ordered Hf₀.₇₅Zr₀.₂₅O₂ in P-42m, #111
functional: DFT-r2SCAN
formation energy: -3.77 eV per atom

KBa₇Sb₃Te₃ in R3, #146
functional: r2SCAN+rVV10
volume: 40.5 Å³ per atom

Na₃Cu₄O₈ in P-1, #2
functional: DFT-r2SCAN
density: 4.24 g/cm³
energy above competing phases: 70 meV/atom
cohesive energy: 3.73 eV/atom
states at Fermi level: 0.34 per eV per atom

NaAgSc₂O₄ in P-3m1, #164
functional: r2SCAN+rVV10
density: 4.71 g/cm³
cohesive energy: 5.86 eV/atom

Zn3GaAl5Se10S2 in C2
functional: r2SCAN+rVV10
density: 4.27 g/cm³
energy above competing phases: 34 meV/atom
cohesive energy: 3.80 eV/atom

Nb6AsSe2 in Pnnm
functional: RPBE
remark: +3.12 eV on another face
adsorption energy of C less that of O by RPBE: 2.76 eV

ZnPtO₂ in P4₂/mmc, #131
functional: DFT-r2SCAN
bulk modulus: 179 GPa

Mg₁₁As₄Se₅ in R-3m, #166
functional: DFT-r2SCAN
bulk modulus: 61 GPa

InVTe2O8 in P21/c
functional: r2SCAN+rVV10
density: 5.48 g/cm³
energy above competing phases: -17 meV/atom
cohesive energy: 4.68 eV/atom
measured: density = 5.391 g/cm³ (X-ray density)

(001)-oriented VWAs₄ surface in C2/m, #12, slab: large
functional: learned potential, on a structure that it relaxed and DFT didn't
adsorption energy of H by a learned potential, on a structure that it relaxed and DFT didn't: 0.02 eV
adsorption energy of CO by a learned potential, on a structure that it relaxed and DFT didn't: -0.79 eV
adsorption energy of H less that of CO by a learned potential, on a structure that it relaxed and DFT didn't: 0.81 eV

Cr7IrTa8O32 in P-1
functional: r2SCAN+U
formation energy: -2.76 eV per atom

Eu3Ru2H10 in P-4m2
functional: DFT-r2SCAN
volume: 13.0 Å³ per atom

Hf₂W₃Al in P6₃/mmc, #194
functional: DFT-r2SCAN
volume: 17.8 Å³ per atom

Cr3N4 in P-3m1
functional: DFT-r2SCAN
shear modulus: 180 GPa
Young's modulus: 430 GPa

NaBa₅(BO₃)₃Te in I4/mcm, #140
functional: DFT-HSE06
magnetic moment: 0.00 μB per atom

Ti3Ru4Si in Im-3m
functional: DFT-r2SCAN
shear modulus: 132 GPa
Young's modulus: 336 GPa

Na₂SrTeI₂ in Ibam, #72
functional: r2SCAN+rVV10
electron effective mass: 0.77 electron masses

Rb₄Mo₁₄N₂₁ in P-6, #174
functional: DFT-PBEsol
calculated band gap: 0.00 eV

Ni₁₈Co₅O₂₄ in P-3m1, #164
functional: r2SCAN+U
density: 6.59 g/cm³
energy above competing phases: 24 meV/atom

Zn₂AlSiPSe₄ in C222₁, #20
functional: DFT-r2SCAN
formation energy: -0.73 eV per atom

Ir₂₄Zn₁₃Si₁₁ in P-3m1, #164
functional: DFT-r2SCAN
shear modulus: 91 GPa
Young's modulus: 244 GPa

FeCo₂Si₆ in P-3m1, #164
functional: DFT-r2SCAN
bulk modulus: 181 GPa

Ir₃PtP₂ in I4₁md, #109
functional: DFT-PBEsol
shear modulus: 99 GPa
Young's modulus: 268 GPa

ZnGe₂I₆ in Cm, #8
functional: DFT-HSE06
calculated least direct gap: 2.78 eV
calculated band gap with spin-orbit coupling: 2.56 eV

NiPtO₂ in R-3m, #166
functional: DFT-r2SCAN
bulk modulus: 225 GPa

MnFe2Al2 in Cmmm
functional: DFT-r2SCAN
density: 5.60 g/cm³
energy above competing phases: 59 meV/atom
cohesive energy: 4.16 eV/atom
states at Fermi level: 0.45 per eV per atom

ZnTaSbO₆ in P4₂nm, #102
functional: DFT-HSE06
calculated band gap: 4.37 eV

CuUO₃Cl in Imma, #74
functional: r2SCAN+rVV10
magnetic moment: 0.00 μB per atom

LiNbO3-type magnesium metastannate
functional: r2SCAN+rVV10
shear modulus: 100 GPa
Young's modulus: 252 GPa

CsRh₄Ge₃ in P4/mmm, #123
functional: r2SCAN+rVV10
volume: 20.9 Å³ per atom

CaPuPb₆ in Fm-3m, #225
functional: DFT-r2SCAN
volume: 29.2 Å³ per atom

BaSc₂RuSb in I4/mmm, #139
functional: r2SCAN+rVV10
volume: 26.1 Å³ per atom